Simulation summary

Compound & Space group & System & Theory & Remark & Specific surface energy [J/m2] \\
\hline
Ge₂Nb₉S₆ & P-62m, no. 189 & (22-41) facet & r2SCAN & - & 1.12 \\
AlB₂P₃ & Cc, no. 9 & (11-1) facet & r2SCAN & may be polar & 1.34 \\